Crystal & Symmetry & System & Theory & Electron affinity [eV] \\
\hline
ScCuOS (100) & P4/nmm & 12.6 Å film & DFT-r2SCAN & 2.91 \\